Computed values

With r²SCAN, we obtain for monoclinic SrZnSb₃ in P2₁/m a ρ_calc of 5.54 g/cm^3, a formation energy ΔEcp relative to the most competing phases of 68 meV atom⁻¹, a cohesive energy Ec of 2.66 eV/atom and a DOS(EF) of 0.41 per eV per atom.

Calculations on orthorhombic CoAgSnGe₂ in Pmmn with r²SCAN yield a ρ_calc of 8.14 g/cm^3, a formation energy ΔEcp relative to the most competing phases of 92 meV atom⁻¹, a cohesive energy Ec of 3.67 eV/atom and a DOS(EF) of 0.40 per eV per atom.

With GGA-PBEsol, we obtain for Fe3CuAl4 in I4/mmm a ρ_calc of 5.99 g/cm^3, a formation energy ΔEcp relative to the most competing phases of -1 meV atom⁻¹ and a DOS(EF) of 0.74 per eV per atom.

With r2SCAN+rVV10, we obtain for monoclinic Cu₄OI₂ in C2 a ρ_calc of 5.98 g/cm^3, a formation energy ΔEcp relative to the most competing phases of 54 meV atom⁻¹, a cohesive energy Ec of 3.47 eV/atom and a DOS(EF) of 0.09 per eV per atom.

With r²SCAN, we obtain for CaIr3 in R-3m a ρ_calc of 14.59 g/cm^3, a formation energy ΔEcp relative to the most competing phases of 92 meV atom⁻¹, a cohesive energy Ec of 6.18 eV/atom and a DOS(EF) of 1.04 per eV per atom.

With r2SCAN+U, we obtain for tetragonal Ni₂ScNbO₆ in P4/nmm a ρ_calc of 4.24 g/cm^3 and a formation energy ΔEcp relative to the most competing phases of 258 meV atom⁻¹.

Calculations on monoclinic Ba₆In₄NOF₂₅ in Pm with r²SCAN yield a ρ_calc of 5.47 g/cm^3, a formation energy ΔEcp relative to the most competing phases of 51 meV atom⁻¹ and a cohesive energy Ec of 4.69 eV/atom.

Calculations on KFeSe2 in Cmc21 with r²SCAN yield a ρ_calc of 2.92 g/cm^3, a formation energy ΔEcp relative to the most competing phases of 135 meV atom⁻¹ and a cohesive energy Ec of 3.44 eV/atom.

With r2SCAN+rVV10, we obtain for rhombohedral B₁₂Se₆S₁₂ in R3̄ a ρ_calc of 2.91 g/cm^3, a formation energy ΔEcp relative to the most competing phases of 239 meV atom⁻¹, a cohesive energy Ec of 4.44 eV/atom and a DOS(EF) of 0.25 per eV per atom.

Calculations on orthorhombic Nb₃MnP₄ in Amm2 with r2SCAN+rVV10 yield a ρ_calc of 5.94 g/cm^3, a formation energy ΔEcp relative to the most competing phases of 96 meV atom⁻¹, a cohesive energy Ec of 5.64 eV/atom and a DOS(EF) of 0.26 per eV per atom.

Calculations on tetragonal Ti₂MnFeRuCu in P4/nmm with r²SCAN yield a ρ_calc of 7.57 g/cm^3 and a DOS(EF) of 0.381 per eV per atom.

Calculations on tetragonal Fe₅Pd in P4/mmm with r²SCAN yield a ρ_calc of 8.56 g/cm^3, a formation energy ΔEcp relative to the most competing phases of 6 meV atom⁻¹, a cohesive energy Ec of 4.61 eV/atom and a DOS(EF) of 0.63 per eV per atom.

With r2SCAN+rVV10, we obtain for monoclinic Ni₃RuSb₃ in C2/m (no spin) a ρ_calc of 9.45 g/cm^3, a cohesive energy Ec of 4.41 eV/atom and a DOS(EF) of 0.526 per eV per atom.

With r²SCAN, we obtain for monoclinic Mg₂VO₄ in Cm a ρ_calc of 3.72 g/cm^3, a formation energy ΔEcp relative to the most competing phases of 124 meV atom⁻¹ and a cohesive energy Ec of 5.51 eV/atom. In the lab, Mg2VO4 (spinel, Fd-3m) shows a density of 3.66 g/cm³ (X-ray density).

Calculations on hexagonal Co₂Rh in P6₃/mmc with r²SCAN yield a ρ_calc of 10.20 g/cm^3, a formation energy ΔEcp relative to the most competing phases of -16 meV atom⁻¹, a cohesive energy Ec of 5.00 eV/atom and a DOS(EF) of 0.82 per eV per atom.

Calculations on monoclinic BaCdAlF₇ in P2₁/c with r²SCAN yield a ρ_calc of 5.09 g/cm^3 and a cohesive energy Ec of 4.88 eV/atom.

With r2SCAN+rVV10, we obtain for cubic SnSe₂ in Pa3̄ (no spin) a ρ_calc of 5.27 g/cm^3, a cohesive energy Ec of 3.18 eV/atom and a DOS(EF) of 0.091 per eV per atom. In experiments on SnSe2 (P-3m1), the cohesive energy is 3.03 eV per atom (heats of formation). In experiments on SnSe2 (trigonal, P-3m1), the density is 6.01 g/cm³.

With r²SCAN, we obtain for orthorhombic W₉C in Pmn2₁ a ρ_calc of 18.56 g/cm^3, a formation energy ΔEcp relative to the most competing phases of 66 meV atom⁻¹, a cohesive energy Ec of 7.90 eV/atom and a DOS(EF) of 0.41 per eV per atom.

With r2SCAN+rVV10, we obtain for monoclinic CuFe₂HfC₂O₄F₁₂ in C2/c a ρ_calc of 3.72 g/cm^3, a formation energy ΔEcp relative to the most competing phases of 65 meV atom⁻¹ and a cohesive energy Ec of 5.10 eV/atom.

Calculations on BiNiO2F in Cc with r2SCAN+rVV10 yield a ρ_calc of 8.31 g/cm^3, a formation energy ΔEcp relative to the most competing phases of 93 meV atom⁻¹ and a cohesive energy Ec of 4.41 eV/atom.

With r2SCAN+rVV10, we obtain for monoclinic SnSe₇ in P2 a ρ_calc of 5.33 g/cm^3, a formation energy ΔEcp relative to the most competing phases of 14 meV atom⁻¹ and a cohesive energy Ec of 2.95 eV/atom.

Calculations on orthorhombic MgBeTe₂ in Pna2₁ with r2SCAN+rVV10 yield a ρ_calc of 4.36 g/cm^3, a formation energy ΔEcp relative to the most competing phases of 37 meV atom⁻¹ and a cohesive energy Ec of 3.39 eV/atom.

With r2SCAN+rVV10, we obtain for monoclinic Y₂ZrGeTe₆ in P2 a ρ_calc of 5.63 g/cm^3, a formation energy ΔEcp relative to the most competing phases of 47 meV atom⁻¹ and a cohesive energy Ec of 4.51 eV/atom.

With r²SCAN, we obtain for monoclinic LaAlZrO₅ in P2₁/c a ρ_calc of 5.12 g/cm^3, a formation energy ΔEcp relative to the most competing phases of 59 meV atom⁻¹ and a cohesive energy Ec of 7.03 eV/atom.

Calculations on triclinic GaZr₂MoN₅ in P1 with r²SCAN yield a ρ_calc of 6.14 g/cm^3, a formation energy ΔEcp relative to the most competing phases of 65 meV atom⁻¹ and a cohesive energy Ec of 6.03 eV/atom.

Calculations on cubic Sc₂NiPt in Fm3̄m with r²SCAN yield a ρ_calc of 8.54 g/cm^3, a formation energy ΔEcp relative to the most competing phases of 1 meV atom⁻¹, a cohesive energy Ec of 5.49 eV/atom and a DOS(EF) of 0.61 per eV per atom.

With r²SCAN, we obtain for ScIn4N5 in P3m1 a ρ_calc of 6.24 g/cm^3, a formation energy ΔEcp relative to the most competing phases of 48 meV atom⁻¹, a cohesive energy Ec of 4.22 eV/atom and a DOS(EF) of 0.02 per eV per atom.

With r²SCAN, we obtain for monoclinic ZrWO₄ in P2₁/c a ρ_calc of 8.14 g/cm^3, a formation energy ΔEcp relative to the most competing phases of 43 meV atom⁻¹, a cohesive energy Ec of 7.05 eV/atom and a DOS(EF) of 0.09 per eV per atom.

With r2SCAN+rVV10, we obtain for orthorhombic YBiIrO₅ in Pnma a ρ_calc of 8.39 g/cm^3, a formation energy ΔEcp relative to the most competing phases of 180 meV atom⁻¹, a cohesive energy Ec of 5.45 eV/atom and a DOS(EF) of 0.23 per eV per atom.

Calculations on trigonal V₁₄Mo₃₁N₄₈ in P3̄1m with r²SCAN yield a ρ_calc of 8.05 g/cm^3, a formation energy ΔEcp relative to the most competing phases of 18 meV atom⁻¹, a cohesive energy Ec of 5.84 eV/atom and a DOS(EF) of 0.23 per eV per atom.

Calculations on orthorhombic ZrO(CO₃) in Pbcm with r2SCAN+rVV10 yield a ρ_calc of 3.70 g/cm^3, a formation energy ΔEcp relative to the most competing phases of 78 meV atom⁻¹ and a cohesive energy Ec of 6.70 eV/atom.

With r²SCAN, we obtain for tetragonal V₂CoC₂ in I4/mmm a ρ_calc of 6.34 g/cm^3, a formation energy ΔEcp relative to the most competing phases of 83 meV atom⁻¹, a cohesive energy Ec of 6.26 eV/atom and a DOS(EF) of 0.39 per eV per atom.